Computed values

Q: What does r²SCAN ΔSCF on r²SCAN+rVV10 geometries give for a surface Hf atom (bonded to 6 O, and to N of the adsorbate; 1.5 Å below the adsorbate-free surface's top heavy atom) beside intact adsorbed SiMe3(NMe2) on hydroxylated monoclinic HfO2(-111), with 2.3 terminal OH and 2.3 bridging OH per nm² (coverage 0.76 per nm²) (remark: its lab check passed, but had no case like this; its calibration, in a metal, may not carry over; less sure for a transition metal in a compound)?
A: The core-level Hf 4f7/2 binding energy (from the vacuum level of the adsorbate-free surface, calibrated to one measured line) is 21.54 eV.

Task: estimate the RPBE ΔSCF on r²SCAN+rVV10 geometries result for a Hf atom (bonded to 4 O) of gaseous tetramethoxohafnium (Hf(OMe)4) (isolated gas-phase molecule) (remark: its lab check passed, but lacked some of these elements; its calibration, in a metal, may not carry over; less sure for a transition metal in a compound).
Answer: core-level Hf 4f7/2 binding energy (from the vacuum level, calibrated to one measured line) 21.25 eV

Q: What does PBEsol ΔSCF on r²SCAN+rVV10 geometries give for a Hf atom (in C6H18HfN3; bonded to 3 N, and to 2 O of the surface) of the adsorbed product of the step O-H* + HfCp(NMe2)3 → O-Hf(NMe2)3* + CpH on α-cristobalite SiO₂(101) with 4.9 Q³ silanols/nm² (adsorbate coverage of 0.61 per nm²) (remark: its lab check passed, but had no case like this; its calibration, in a metal, may not carry over; the product may have lower forms; less sure for a transition metal in a compound)?
A: The core-level Hf 4f7/2 binding energy (from the vacuum level of the adsorbate-free surface, calibrated to one measured line) is 20.72 eV.

Q: What does RPBE ΔSCF on r²SCAN+rVV10 geometries give for a Hf atom (bonded to 4 N, and to O and Ir of the surface) of intact adsorbed Hf(NMe2)4 on Ir(111), with a quarter layer of O in fcc hollows (2×2) (coverage 0.98 per nm²) (remark: its lab check passed, but had no case like this; its calibration, in a metal, may not carry over; less sure for a transition metal in a compound)?
A: The core-level Hf 4f7/2 binding energy (from the Fermi level, calibrated to one measured line) is 15.15 eV.

Task: estimate the RPBE ΔSCF on r²SCAN+rVV10 geometries result for a Hf atom (bonded to 4 I, and to O of the surface) of intact adsorbed HfI4 on TiN(111), with a full layer of O in the places of the next N, and H on one O in three (coverage 1.08 per nm²) (remark: its lab check passed, but had no case like this; an idealized termination; its calibration, in a metal, may not carry over; less sure for a transition metal in a compound).
Answer: core-level Hf 4f7/2 binding energy (from the Fermi level, calibrated to one measured line) 16.42 eV

Q: What does PBEsol ΔSCF on r²SCAN+rVV10 geometries give for a Hf atom (bonded to 3 N and 5 C) of gaseous (cyclopentadienyl)tris(dimethylamido)hafnium (HfCp(NMe2)3) (isolated molecule) (remark: its lab check passed, but lacked some of these elements; its calibration, in a metal, may not carry over; less sure for a transition metal in a compound)?
A: The core-level Hf 4f7/2 binding energy (from the vacuum level, calibrated to one measured line) is 20.17 eV.

Q: What does r²SCAN ΔSCF on r²SCAN+rVV10 geometries give for a Hf atom (in Cl3Hf; bonded to 3 Cl, and to 2 Si of the surface) of the adsorbed product of the step HfCl4 → HfCl3* + Cl* on bare Si(100) slab with p(2×2) dimer buckling (adsorbate coverage of 0.85 per nm²) (remark: its lab check passed, but had no case like this; its calibration, in a metal, may not carry over; the product may have lower forms; less sure, as electrons probably drifted into a level that the hole pulls down; less sure for a transition metal in a compound)?
A: The core-level Hf 4f7/2 binding energy (from the vacuum level of the adsorbate-free surface, calibrated to one measured line) is 21.40 eV.

Q: What does r²SCAN ΔSCF on r²SCAN+rVV10 geometries give for a Hf atom (in Cl3Hf; bonded to 3 Cl, and to 3 N of the surface) of the adsorbed product of the step HfCl4 → HfCl3* + Cl* on bare (0001) β-Si₃N₄ (adsorbate coverage of 0.67 per nm²) (remark: its lab check passed, but had no case like this; the surface is metastable, as it has a lower form; its calibration, in a metal, may not carry over; the product may have lower forms; less sure, as electrons probably drifted into a level that the hole pulls down; less sure for a transition metal in a compound)?
A: The core-level Hf 4f7/2 binding energy (from the vacuum level of the adsorbate-free surface, calibrated to one measured line) is 22.86 eV.

Task: estimate the HSE06 ΔSCF on r²SCAN+rVV10 geometries result for a Hf atom (in C6H18HfN3; bonded to 3 N, and to 3 O of the surface) of the adsorbed product of the step O-H* + Hf(NMe2)4 → O-Hf(NMe2)3* + HNMe2 on 4H-SiC(0001) surface with one OH bonded to each topmost Si atom (adsorbate coverage of 1.02 per nm²) (remark: its lab check passed, but had no case like this; an idealized termination; its calibration, in a metal, may not carry over; the product may have lower forms; less sure for a transition metal in a compound).
Answer: core-level Hf 4f7/2 binding energy (from the vacuum level of the adsorbate-free surface, calibrated to one measured line) 20.38 eV

Task: estimate the r²SCAN ΔSCF on r²SCAN+rVV10 geometries result for a Hf atom (in C9H24HfN3; bonded to 3 N, and to 2 O of the surface) of the adsorbed product of the step Hf(NEtMe)4 → Hf(NEtMe)3* + NEtMe* on bare w-ZnO(10-10) (adsorbate coverage of 0.75 per nm²) (remark: its lab check passed, but had no case like this; its calibration, in a metal, may not carry over; the product may have lower forms; less sure for a transition metal in a compound).
Answer: core-level Hf 4f7/2 binding energy (from the vacuum level of the adsorbate-free surface, calibrated to one measured line) 21.19 eV